DFT results

Task: estimate the HSE06-D3(BJ)//r2SCAN+rVV10 result for an inhibitor layer of isopropanol (bound by iPrOH → C3H7O* + H*, opening a bond of the surface) on amorphous SiO2 film surface with an areal OH density of 4.1/nm² (1.45 nm² surface unit cell) (remark: r2SCAN+rVV10 missed its lab check on layers' densities and losses; one more molecule would fit; one patch of a glass that a learned potential made; sensitive to the site; the slab has a lower form; this layer may not form).
Answer: saturation coverage, until sites run out or further molecules gain over 0.7 eV less than the first 1.4 molecules per nm²

Q: What does r2SCAN+rVV10 give for an inhibitor layer of 1,3-dimethylimidazol-2-ylidene (bound by IMe → IMe*) on amorphous Al2O3 with 7.2 OH per nm² (1.11 nm² cell) (remark: this method missed its lab check on layers' densities and losses; one more molecule would fit; one patch of a glass that a learned potential made; the slab has a lower form)?
A: The saturation coverage, until sites run out or further molecules gain over 0.5 eV less than the first is 0.9 molecules per nm².

Q: What does optB88-vdW//r2SCAN+rVV10 give for an inhibitor layer of FC6H4NH2 (bound by FC6H4NH2 → C6H5NF* + ½ H2) on clean (111) surface of copper (1.48 nm² surface unit cell) (remark: r2SCAN+rVV10 missed its lab check on layers' densities and losses; the full layer is unfavourable at 200 °C and 100 Pa)?
A: The saturation coverage, until sites run out or further molecules gain over 0.5 eV less than the first is 5.4 molecules per nm².